First-principles data

rutile GeO2 in P42/mnm, (001) surface, 7.3 Å film | PBE+D3 | ionization energy: 7.07 eV